First-principles data

formula, space group, system, experimental value, functional, result
O2 Si1, C222_1, +3% uniaxial strain along [001], "unstrained O2 Si1 (amorphous, fused silica): band gap 9.0 eV (298 K)", GW (G0W0@PBE), calculated band gap 8.70 eV
As4N3F3, C2/m, -, -, SevenNet-0 (machine-learned potential), lowest optical phonon at the zone centre (negative if imaginary) -324.0 cm⁻¹
MnNi2TiO6, R3, -, -, PBEsol, energy of formation -1.79 eV/atom
As1 Cr4 Li1 O8, Imm2, -, -, PBEsol, mean electron mass 0.86 m_e